DFT results

[r²SCAN] hafnon (hafnium silicate), La dopant on a Hf site adjacent to a Si-on-Hf antisite defect (La(Hf)–Si(Hf)), defect charge of -1 (remark: such values missed their lab check; the frozen core may make Si's shifts 10 to 20% too large): initial-state Si 2p core-level shift ΔE_B with respect to the perfect crystal for the atom at 1.7 Å from the defect centre = 2.35 eV, initial-state Si 2p core-level shift ΔE_B with respect to the perfect crystal for the atom at 4.0 Å from the defect centre = -0.28 eV
[r²SCAN] 4H-silicon carbide, B dopant on a Si site adjacent to a Sc dopant on a Si site (B(Si)–Sc(Si)), 4H polytype, 0 charge state, Si site with 4 C neighbors at 1.88–1.89 Å (remark: such values missed their lab check): initial-state Si 2p core-level shift ΔE_B with respect to the perfect crystal for the atom at 4.0 Å from the defect centre = -0.09 eV, initial-state Si 2p core-level shift ΔE_B with respect to the perfect crystal for the atom at 4.4 Å from the defect centre = 0.89 eV, initial-state C 1s core-level shift ΔE_B with respect to the perfect crystal for the atom at 6.1 Å from the defect centre = 0.44 eV